HfZrO4 (Pc), W_Hf-La_Hf associate, polar orthorhombic phase, Hf and Zr in alternate (001) planes, charge -1, spin 1, about C1 symmetry, nucleus: Zr with 7 O at 2.01 to 2.34 Å, 3.44 Å from the atom with the most spin by HSE06 (remark: hardly checked against measurements for such a metal; the isotropic part lacks core polarization) → axial hyperfine parameter b of ⁹¹Zr (defined by A∥ = a + 2b) -0.44 MHz
a-In–Ga–Zn–O with cation ratio In:Ga:Zn = 10:1:1, Ga atom (neighbours O at 1.82, 1.85 and 1.91 Å; H at 1.63 Å; nearest metal In at 3.09 Å; 1.63 Å from the defect) at an O vacancy holding one H (charge +1; as H on metal; the missing O was bonded to 2 In and 1 Ga; nearest metals Ga at 2.0 Å, In at 2.3 Å, In at 2.7 Å, Zn at 3.7 Å and Ga at 3.8 Å) by r2SCAN ΔSCF (remark: not checked against measurements; a learned potential made the glass; without the cell's charged background, about 0.2 eV higher per unit of positive charge) → ΔBE(Ga 2p) relative to the Ga mean in the defect-free film 0.70 eV